Calculated properties

formula & space group & case & theory & remark & result \\
\hline
tetragonal SiS2 & I-42d & Ir substituting for Si, 1 in 8 & DFT (r2SCAN) & - & net spin magnetic moment per cell 0.999 μB; largest single-site spin moment (m$_{max}$) 0.495 μB \\
Ni$_3$PtAg$_2$Cu$_2$Al$_8$ & Fmm2, #42 & - & DFT (PBEsol) & - & N(E) within ~0.4 eV of E$_F$ 0.304 states/eV per atom; E$_{mix}$ (ref. Pt$_2$AgCuAl$_4$ and Ni$_2$AgCuAl$_4$, both Pmm2) -5.130 meV atom⁻¹ \\
Cu$_3$O$_2$F$_2$(010) & P2$_1$/c, #14 & 12.0 Å film & DFT (PBEsol) & - & calculated band gap E$_g$ 0.00 eV \\
V$_9$Se$_8$ & P1, #1 & point defect S$_{\mathrm{Se}}$ (site 2 of 8), 1 in 16 & DFT (r2SCAN) & - & substitution energy -0.70 eV \\
YPt$_2$Cu$_2$ & I4/mmm, #139 & - & DFT (PBEsol) & - & heat of formation -0.54 eV/atom \\
Pb$_3$Sn$_2$Se$_2$Te$_3$(11$\bar{2}$0) & R3m, #160 & 8.8 Å film & hybrid DFT (HSE06) & - & calculated band gap E$_g$ 1.23 eV \\
Cs$_4$Sb$_2$O$_5$ & Cm, #8 & neutral point defect Vac$_{\mathrm{Cs}}$ (site 4 of 4), 44-atom cell, from the pure elements & DFT (PBEsol) & - & E$_f$ 3.34 eV \\
A15 Mo3Pt & Pm-3n & Cu substituting for Pt, 1 in 8 & hybrid DFT (HSE06) & - & substitution energy 1.00 eV \\
Ge$_3$SiC & C2/m, #12 & neutral point defect Vac$_{\mathrm{Ge}}$ (next to 1 C), 30-atom cell, from the pure elements & PET-OMat-S (machine-learned potential) & - & E$_f$ 1.16 eV \\
NbRu5Al4 & P4/mmm & (110) surface, 6.4 Å film & HSEsol+SOC & doubtful: it includes the strain energy of another functional's geometry & surface energy 2.78 J/m^2 \\
W7Ni6 & R-3m & (10-11) surface, 4.1 Å film & hybrid DFT (HSE06) & - & calculated band gap E$_g$ 0.00 eV \\
IrRuNi$_6$Ge$_2$Si$_6$ & R3, #146 & - & SevenNet-l3i5 (machine-learned potential) & - & shear modulus (VRH average) 32.91 GPa; modulus of elasticity (Hill average) 92.15 GPa; elastic modulus C$_{11}$ 201.9 GPa; elastic modulus C$_{12}$ 138.8 GPa; elastic modulus C$_{13}$ 127.3 GPa; elastic modulus C$_{33}$ 193.9 GPa \\
CaRuRhC$_2$ & I$\bar{4}$m2, #119 & - & DFT (LDA) & doubtful: it includes the strain energy of another functional's geometry & heat of formation 0.10 eV/atom \\
Mo$_2$Se$_3$Te & P2/m, #10 & 2D form, 2 layers & DFT (LDA) & - & IP 4.91 eV \\
Ti$_5$Pt$_5$Ge$_3$Si$_2$ & Imm2, #44 & neutral point defect Pt$_{\mathrm{Si}}$, 30-atom cell & DSH & doubtful: the moment doesn't fit the electron count, so bands are partly filled on this k-mesh & calculated max. energy gap near E$_F$ 0.699 eV; calculated energy separation between the highest filled and lowest empty states 0.000 eV; net spin magnetic moment per cell 1 μB; largest single-site spin moment (m$_{max}$) 0.207 μB \\
Ba3MnSb2O6 & P-3m1 & (10-10) surface, 5.0 Å film & DFT (PBEsol) & - & magnetization M 0.27 μB per atom \\
Ti$_8$Al(001) & I4/mmm, #139 & 7.9 Å film & HSE03 & - & N(E) within ~0.2 eV of E$_F$ 0.932 states/eV per atom \\
ThIrAl(10$\bar{1}$0) & P$\bar{6}$2m, #189 & 12.3 Å film & r²SCAN+D3(BJ) & - & surface energy 1.90 J/m^2 \\
iron hemiboride (Fe$_2$B) & I4/mcm, #140 & point defect Pt$_{\mathrm{Fe}}$, 1 in 16 & DFT (PBEsol) & - & N(E) within ~0.4 eV of E$_F$ 0.811 states/eV per atom; spin polarization around the Fermi energy -11.43 %; net spin magnetic moment per cell 25.95 μB; largest single-site spin moment (m$_{max}$) 1.908 μB \\
tungsten dinitride (WN$_2$) & P6$_4$22, #181 & (11$\bar{2}$0) slab, 12.6 Å film & MACE-MPA-0 (machine-learned potential) & - & surface energy 2.12 J/m^2 \\
Fe2Co3Ni4 & C2/m & (100) surface, 10.0 Å film & r²SCAN+rVV10 & - & workfunction 4.39 eV \\
Hf$_{12}$Te$_3$S & P1, #1 & - & optPBE-vdW & - & atomic volume 21.6 Å³ per atom \\
Ca3Mg4La & P4/mmm & - & r²SCAN-L & - & N(E) within ~0.4 eV of E$_F$ 0.942 states/eV per atom \\
Ta$_2$W$_3$C$_5$ & P$\bar{6}$m2, #187 & - & DFT (PBEsol) & - & compression modulus 364 GPa \\